Computed values

| Formula | Case | Method | Remark | Site-averaged Ti polar displacement δc [Å] |
|---|---|---|---|---|
| perovskite BaTiO3 with 1 Ca substituting for Ti and 1 O vacancy per 8 formula units | lowest arrangement found, stress-free, space group P1, pseudocubic axes a ≤ b ≤ c | r2SCAN+rVV10 | not checked against measurements; functionals give different space groups; includes local shifts around the defects | 0.181 |